Task: estimate the PET-OMat-S (machine-learned potential) result for a La substitutional on Eu in tetragonal EuHCl (europium hydride chloride) (P4/nmm, tetragonal) (substituted fraction x = 1/8).
Answer: substitutional energy 0.61 eV

Q: What does PBEsol give for tetragonal Ti3Se (I-4, tetragonal)?
A: The formation energy is -0.72 eV per atom.

Q: What does r2SCAN give for Li substituting for Mg in MgScZnIn (F-43m) (1 in 8)?
A: The substitutional energy is -0.44 eV.

Q: What does HSE06 give for a Ga substitutional on As in tetragonal ordered LaIr2As0.5P1.5 (P-4m2, tetragonal) (substituted fraction x = 1/4)?
A: The DOS near EF (about ±0.4 eV) is 0.328 states/eV per atom.

Q: What does r2SCAN give for Ge substituting for Ga (site 1 of 3) in Ca2Pt3InGa4 (C222) (1 in 12)?
A: The lattice parameter a is 5.999 Å, the lattice constant b is 5.994 Å, the unit-cell edge length c is 10.89 Å, the ⟨dNN⟩ (dopant site, 4-fold coordination) is 2.507 Å and the ΔV/V (per-atom volumes) is 0.120 %.

Q: What does HSE06 give for a neutral In-on-Sb antisite defect (site 3 of 3) in monoclinic ordered In0.6Al0.4Sb (Cm, monoclinic) (supercell of 30 atoms)?
A: The calculated widest band gap in the vicinity of the Fermi level is 0.484 eV and the calculated E_gap (HOMO-LUMO) is 0.000 eV.

Task: estimate the r2SCAN result for a (11-20)-oriented surface of rhombohedral VScO3 (R-3, rhombohedral) (10.3 Å slab).
Answer: calculated energy band gap 0.26 eV

Q: What does HSE06 give for a (110)-oriented surface of monoclinic ordered Ta0.5Nb0.5Ge2 (C2/m, monoclinic) (9.4 Å slab)?
A: The calculated energy band gap is 0.00 eV.

Q: What does r2SCAN give for a (11-20)-oriented surface of trigonal GaZnAg (P3m1, trigonal) (5.8 Å slab) (remark: doubtful)?
A: The DOS near EF (about ±0.2 eV) is 0.350 states/eV per atom.

Task: estimate the r2SCAN+rVV10 result for a (10-10)-oriented surface of hexagonal GaScO3 (P6_3/mmc, hexagonal) (5.7 Å slab) (remark: doubtful: it includes the strain energy of another functional's geometry).
Answer: specific surface energy 1.11 J/m^2

Task: estimate the r2SCAN result for a (001)-oriented surface of rock-salt strontium polonide (10.1 Å slab).
Answer: specific surface energy 0.31 J/m^2

Task: estimate the WC result for a (100)-oriented surface of monoclinic IrSiTe (P2_1/c, monoclinic) (17.3 Å slab).
Answer: IP 5.14 eV

Task: estimate the LDA result for a (010)-oriented surface of orthorhombic ordered Zr0.6Ti0.4N (Immm, orthorhombic) (6.7 Å slab) (remark: doubtful: it includes the strain energy of another functional's geometry).
Answer: specific surface energy 1.75 J/m^2

Task: estimate the PBEsol result for rhombohedral ZnBe3TeS3 (R3m, rhombohedral).
Answer: volume per atom 17.3 A^3/atom

Task: estimate the rev-vdW-DF2 result for a (010)-oriented surface of orthorhombic OsMgO4 (Cmmm, orthorhombic) (6.5 Å slab).
Answer: calculated energy band gap 0.00 eV

Q: What does HSEsol give for neutral interstitial N in orthorhombic Ti4SiN2 (Cmcm, orthorhombic) (supercell of 42 atoms)?
A: The DOS near EF (about ±0.4 eV) is 0.368 states/eV per atom.